Calculated properties

[r²SCAN] Ba2SrTi3O9 (Cmmm): computed band gap E_g = 2.20 eV
[PBE+D3(BJ)] WTiS3Se (Cm): computed band gap E_g = 0.00 eV
[GFN1-xTB (tight binding)] Mo3ReS8 (Imm2), +1.5% biaxial strain in the (010) plane, other dimensions held (remark: doubtful: it relaxed to a cell whose proportions differ from the given one's by over 8%): computed band gap E_g = 0.00 eV
[PBE] Cd7S2Se5 (Immm): computed band gap E_g = 0.00 eV